Calculated properties

[DLPNO-CCSD(T)/CBS//B3LYP-D4 plus ωB97M-V/SMD solvation] Si–Si bond scission by HF2⁻ in water for the silicon model cluster SiF3–SiH2F, 3 further explicit waters, etchant at 1 mol/L, associative path (remark: this method missed its lab check; the change with temperature is unreliable): base-10 logarithm of the per-bond Eyring rate in s⁻¹ at 80 °C and an etchant concentration of 1 mol L⁻¹ = 3.0
[PBEsol on r2SCAN geometries] AuAl2 (Fm-3m), Pd atom occupying an Au lattice site, rich limits set by the pure elements or spontaneous vacancies, ignoring other compounds (remark: not checked against measurements): Pd impurity formation energy in the Au-rich limit, referenced to bulk Pd = -0.58 eV, Pd impurity formation energy in the Al-rich limit, referenced to bulk Pd = -1.93 eV